Simulation summary

When Be4S3O in P-43m is calculated with SevenNet-0 (machine-learned potential), the average volume per atom is 12.2 Å³/atom.
When Au4Sn in I4/m is calculated with r2SCAN-L (remark: doubtful: it includes the strain energy of another functional's geometry), the ΔEf is 0.01 eV per atom.
We ran r2SCAN+D3(BJ) on TiHfS4 in P-3m1 ((0001) biaxial strain, ε = +1.2%) and found that its computed smallest direct gap is 0.630 eV.
When Na3Ti2CoO6 in C2/m is calculated with r2SCAN, the mean bond length at the Co site for 6-fold coordination is 2.186 Å and the mean bond length at the Ti site for 6-fold coordination is 1.998 Å.